With AMSET without the carriers' screening of phonons (r²SCAN's bands fitted to HSE06's, with spin-orbit coupling), we obtain for Cu2CdCl4 (P-42m) a polar optical phonon (POP) fraction of intrinsic electron scattering at 900 K of 93 %, an AMSET peak σS² along the most favourable axis divided by σS² along the least favourable axis at equal n-type doping and 900 K of 1.0, a maximum n-type power factor along the best axis at 900 K (AMSET) of 2.1 μW/(cm K²), a σ (AMSET, n<sub>e</sub> = 10¹⁹ cm⁻³, T = 900 K) of 10 S/cm and an AMSET-calculated mobility at 900 K for an electron concentration of 10¹⁹ cm⁻³ of 6 cm²/(V s).

With AMSET without the carriers' screening of phonons (r²SCAN's bands fitted to HSE06's, with spin-orbit coupling), we obtain for NaAgGa<sub>2</sub>O<sub>4</sub> (I-4) a polar optical phonon (POP) fraction of intrinsic electron scattering at 900 K of 95 %, an AMSET peak σS² along the most favourable axis divided by σS² along the least favourable axis at equal n-type doping and 900 K of 1.0, a maximum n-type power factor along the best axis at 900 K (AMSET) of 2.7 μW/(cm K²), a σ (AMSET, n<sub>e</sub> = 10¹⁹ cm⁻³, T = 900 K) of 19 S/cm and an AMSET-calculated mobility at 900 K for an electron concentration of 10¹⁹ cm⁻³ of 12 cm²/(V s).

Calculations on ZrGeO4 (I41/a) with AMSET without the carriers' screening of phonons (r²SCAN's bands fitted to HSE06's, with spin-orbit coupling) yield a polar optical phonon (POP) fraction of intrinsic electron scattering at 900 K of 97 %, an AMSET peak σS² along the most favourable axis divided by σS² along the least favourable axis at equal n-type doping and 900 K of 2.1, a maximum n-type power factor along the best axis at 900 K (AMSET) of 7.8 μW/(cm K²), a σ (AMSET, n<sub>e</sub> = 10¹⁹ cm⁻³, T = 900 K) of 4 S/cm and an AMSET-calculated mobility at 900 K for an electron concentration of 10¹⁹ cm⁻³ of 2 cm²/(V s).

With AMSET without the carriers' screening of phonons (r²SCAN's bands fitted to HSE06's, with spin-orbit coupling), we obtain for LaGaOSe<sub>2</sub> (Pca2<sub>1</sub>) a polar optical phonon (POP) fraction of intrinsic electron scattering at 900 K of 92 %, an AMSET peak σS² along the most favourable axis divided by σS² along the least favourable axis at equal n-type doping and 900 K of 5.6, a maximum n-type power factor along the best axis at 900 K (AMSET) of 2.8 μW/(cm K²), a σ (AMSET, n<sub>e</sub> = 10¹⁹ cm⁻³, T = 900 K) of 2 S/cm and an AMSET-calculated mobility at 900 K for an electron concentration of 10¹⁹ cm⁻³ of 1 cm²/(V s).

Calculations on AgZn<sub>2</sub>InSe<sub>4</sub> (I-42m) (temperature: 900, bands: hse06, carriers: electrons, doping: 19) with AMSET without the carriers' screening of phonons (r²SCAN's bands fitted to HSE06's, with spin-orbit coupling) yield a polar optical phonon (POP) fraction of intrinsic electron scattering at 900 K of 95 %, a polar optical phonon scattering rate of electrons in the pure crystal at 900 K of 95.6 per ps and a S (AMSET, n<sub>e</sub> = 10¹⁹ cm⁻³, T = 900 K) of -188 μV/K.

With AMSET without the carriers' screening of phonons (r²SCAN's bands fitted to HSE06's, with spin-orbit coupling), we obtain for Y<sub>3</sub>AlS<sub>6</sub> (Cmc2<sub>1</sub>) a polar optical phonon (POP) fraction of intrinsic electron scattering at 900 K of 96 %, an AMSET peak σS² along the most favourable axis divided by σS² along the least favourable axis at equal n-type doping and 900 K of 3.4, a maximum n-type power factor along the best axis at 900 K (AMSET) of 8.5 μW/(cm K²), a σ (AMSET, n<sub>e</sub> = 10¹⁹ cm⁻³, T = 900 K) of 4 S/cm and an AMSET-calculated mobility at 900 K for an electron concentration of 10¹⁹ cm⁻³ of 3 cm²/(V s).

With AMSET without the carriers' screening of phonons (r²SCAN's bands fitted to HSE06's, with spin-orbit coupling), we obtain for BiIn<sub>2</sub>GaS<sub>6</sub> (P2<sub>1</sub>/m) a polar optical phonon (POP) fraction of intrinsic electron scattering at 900 K of 96 %, an AMSET peak σS² along the most favourable axis divided by σS² along the least favourable axis at equal n-type doping and 900 K of 12.6, a maximum n-type power factor along the best axis at 900 K (AMSET) of 7.1 μW/(cm K²), a σ (AMSET, n<sub>e</sub> = 10¹⁹ cm⁻³, T = 900 K) of 5 S/cm and an AMSET-calculated mobility at 900 K for an electron concentration of 10¹⁹ cm⁻³ of 3 cm²/(V s).

Calculations on InSbS<sub>4</sub> (P2/m) with AMSET without the carriers' screening of phonons (r²SCAN's bands fitted to HSE06's, with spin-orbit coupling) yield a polar optical phonon (POP) fraction of intrinsic electron scattering at 900 K of 96 %, an AMSET peak σS² along the most favourable axis divided by σS² along the least favourable axis at equal n-type doping and 900 K of 4.7, a maximum n-type power factor along the best axis at 900 K (AMSET) of 14.1 μW/(cm K²), a σ (AMSET, n<sub>e</sub> = 10¹⁹ cm⁻³, T = 900 K) of 16 S/cm and an AMSET-calculated mobility at 900 K for an electron concentration of 10¹⁹ cm⁻³ of 10 cm²/(V s).

With AMSET without the carriers' screening of phonons (r²SCAN's bands fitted to HSE06's, with spin-orbit coupling), we obtain for LaCoN<sub>3</sub> (C2/m) a polar optical phonon (POP) fraction of intrinsic electron scattering at 900 K of 96 %, an AMSET peak σS² along the most favourable axis divided by σS² along the least favourable axis at equal n-type doping and 900 K of 2.1, a maximum n-type power factor along the best axis at 900 K (AMSET) of 16.4 μW/(cm K²), a σ (AMSET, n<sub>e</sub> = 10¹⁹ cm⁻³, T = 900 K) of 6 S/cm and an AMSET-calculated mobility at 900 K for an electron concentration of 10¹⁹ cm⁻³ of 4 cm²/(V s).

With AMSET without the carriers' screening of phonons (r²SCAN's bands fitted to HSE06's, with spin-orbit coupling), we obtain for Zn2Ge3O8 (P4332) a polar optical phonon (POP) fraction of intrinsic electron scattering at 900 K of 98 %, an AMSET peak σS² along the most favourable axis divided by σS² along the least favourable axis at equal n-type doping and 900 K of 1.0, a maximum n-type power factor along the best axis at 900 K (AMSET) of 2.9 μW/(cm K²), a σ (AMSET, n<sub>e</sub> = 10¹⁹ cm⁻³, T = 900 K) of 24 S/cm and an AMSET-calculated mobility at 900 K for an electron concentration of 10¹⁹ cm⁻³ of 15 cm²/(V s).

With AMSET without the carriers' screening of phonons (r²SCAN's bands fitted to HSE06's, with spin-orbit coupling), we obtain for PbIn<sub>2</sub>S<sub>4</sub> (Pnma) a polar optical phonon (POP) fraction of intrinsic electron scattering at 900 K of 98 %, an AMSET peak σS² along the most favourable axis divided by σS² along the least favourable axis at equal n-type doping and 900 K of 13.7, a maximum n-type power factor along the best axis at 900 K (AMSET) of 8.8 μW/(cm K²), a σ (AMSET, n<sub>e</sub> = 10¹⁹ cm⁻³, T = 900 K) of 4 S/cm and an AMSET-calculated mobility at 900 K for an electron concentration of 10¹⁹ cm⁻³ of 2 cm²/(V s).